DFT results

clean C54-TiSi$_2$(001), surface Ti atom (bonded to 7 Si, and to Cl of the adsorbate; 0.1 Å above the adsorbate-free surface's top heavy atom) beside reacted HCl (split into Cl (on Ti) and H (on Si and Ti)), surface coverage 0.64 nm⁻² by r2SCAN+rVV10 (remark: the thin slab distorts; the surface is metastable, as it has a lower form; includes a rearrangement of the slab; other products may be lower) -> length of the shortest titanium–silicon bond 2.58 Å, largest bonded Ti–Si distance 2.83 Å, length of the Ti-Cl bond to the adsorbed species 2.56 Å